{"compound": "TiS₂O₇", "space_group": "P3̄", "method": "DFT (r2SCAN)", "density [g/cm³]": 2.80, "cohesive energy [eV/atom]": 4.91}